First-principles data

harmonic transition-state theory on optB88-vdW//rev-vdW-DF2 run on surface reaction AlClF₂_ads → AlClF_ads + F_ads on NiAl(110), Al/Ni termination (remark: the same calculation in rev-vdW-DF2 missed its lab check on barriers) finished: base-10 logarithm of the forward reaction rate constant in s⁻¹ at 200 °C = 5.1, base-10 logarithm of the forward reaction rate constant in s⁻¹ at 300 °C = 6.5, base-10 logarithm of the forward reaction rate constant in s⁻¹ at 400 °C = 7.6, lg(k_rev/s⁻¹) at 300 °C, site-normalised, unit coverages = 11.5, log10 of the reactive sticking probability at 300 °C = 0.0
r2SCAN-D4/SMD//B3LYP-D4 run on nucleophilic cleavage by F⁻ of the Si–N bond in the Si(NH₂)F₂-NH₂ cluster model of Si3N4 in aqueous media, 3 additional explicit water molecules, 1 M etchant, associative pathway, not the lowest path found (remark: this method missed its lab check; ωB97M-V's Si-N barriers are far below those from measured etch rates) finished: Gibbs free energy of activation ΔG‡ at 25 °C for the greatest climb from the reactants or any previously reached minimum = 46.5 kJ/mol
transition-state theory on r2SCAN+rVV10 run on bare Co(0001) surface, reaction Hf(NMe2)4 → Hf(NMe2)3* + NMe2* (Hf(NMe2)4 = tetrakis(dimethylamido)hafnium) at a full inhibitor layer of acetic acid (bound by AcOH → C2H3O2* + ½ H2; 6.8 per nm²), cell footprint 1.47 nm², gas pressure set to 10 Pa (remark: not checked against measurements; a structure isn't fully relaxed; from a constrained structure, not a true saddle; the inhibitors move aside, over an unknown barrier; with estimated vibrations) finished: log10 of the first-order pre-exponential factor for reaction of the adsorbed species in s⁻¹ at 250 °C = 9.9, log10 of the rate constant from the adsorbed state in s⁻¹ at 250 °C = -19.3
r2SCAN-D4//ωB97X-D3(BJ) run on electron-induced heterolytic cleavage NbO(NH₂)₂ → Nb(NH₂)₂⁺ + O⁻ in the gas phase (remark: not checked against measurements) finished: 0 K thermochemical limit for the reaction = 12.69 eV
HSE06 on r2SCAN geometries run on amorphous phase of In-Ga-Zn-O with 1:3:2 cation stoichiometry, Zn atom (bonded to 4 O; 3.93 Å from the defect) at interstitial H (charge -1; as H on metal; nearest metals Zn at 1.7 Å, Zn at 1.7 Å, Ga at 2.8 Å, Ga at 3.0 Å and Ga at 3.4 Å) (remark: such values missed their lab check; a learned potential made the glass; usually not the lowest form at this charge) finished: C_Q(⁶⁷Zn) = 16.7 MHz
r²SCAN run on amorphous In-Zn oxide (In:Zn = 1:3), O atom (bonded to 1 In and 3 Zn; 3.71 Å from the defect) at interstitial H (charge -1; as H on metal; nearest metals Zn at 1.7 Å, Zn at 1.8 Å, Zn at 2.5 Å, Zn at 2.6 Å and Zn at 3.0 Å) (remark: such values missed their lab check; a learned potential made the glass; usually not the lowest form at this charge; includes a lasting rearrangement of the glass) finished: electric quadrupole coupling constant C_Q of the O-17 nucleus = 1.86 MHz, ηQ = 0.83
rev-vdW-DF2 run on oxygen interstitial in the subsurface region of Ir(111), O adlayer at 5.2 at./nm² (3 at./cell), most weakly held atom buried at its energetically preferred site no more than 2.15 Å down, rest of the layer still on the surface finished: smallest of the three oxygen vibration frequencies in the rigid-lattice approximation = 556 cm-1, wavenumber ν̃ of the second highest of three localised oxygen vibrations in a static lattice = 570 cm-1, vibrational wavenumber of O in the frozen host (highest of its three modes) = 659 cm-1
r2SCAN+rVV10 run on bare Ge(100) showing the p(2×2) buckled-dimer structure, reaction HfCl4 → HfCl3* + Cl* (dissociative adsorption), A = 1.28 nm² per surface cell finished: Hf-Ge internuclear distance across the new bond in the optimized product structure = 2.65 Å, Cl-Ge internuclear distance across the new bond in the optimized product structure = 2.21 Å